Crystal & Symmetry & Case & Theory & W_adh with Ag(001) (DFT, r²SCAN) [J/m^2] \\
\hline
Sc3HgN (scandium mercury nitride) & Pm-3m & partner: Ag(001) & r2SCAN & 1.72 \\